Simulation summary

silicon (Fd3̄m, no. 227), ordered alloy with carbon at a site fraction x = 1/8 on the silicon sublattice, neutral Si7C cell of symmetry P-43m, in shear on (111) along [11-2], other stresses relaxed; HSE06 on r2SCAN geometries (remark: on a coarse k-mesh that may miss the band edges); HOMO–LUMO gap at the maximum r2SCAN stress (zero if the dopant introduces carriers): 0.00 eV